BaPt2O4 [Pnma], temperature: 300
functional: PBEsol
maximum directional κ$_{lat}$ at T = 300 K from the phonon BTE with PBEsol force constants: 18.90 W/(m·K)
average κ$_{L}$ at 300 K without isotope scattering (PBEsol, phonon BTE): 10.02 W/(m·K)
4ph share of the total scattering rate of heat-carrying phonons in a PBEsol phonon BTE calculation at 300 K: 4 %
Λ$_{50}$ (PBEsol phonon BTE, 300 K): 24.9 nm

half-Heusler LiMgSb [F-43m], temperature: 300, grain: 50
functional: PBEsol
maximum directional κ$_{lat}$ at T = 300 K from the phonon BTE with PBEsol force constants: 9.35 W/(m·K)
lowest directional κ$_{L}$ at 300 K from the PBEsol phonon Boltzmann transport equation: 9.35 W/(m·K)
lattice thermal conductivity anisotropy κ$_{max}$/κ$_{min}$ at 300 K (PBEsol, BTE): 1.00
average κ$_{L}$ at 300 K without isotope scattering (PBEsol, phonon BTE): 9.49 W/(m·K)
PBEsol-BTE average phonon linewidth normalized by frequency at 300 K: 1.8 %
Λ$_{50}$ (PBEsol phonon BTE, 300 K): 86.1 nm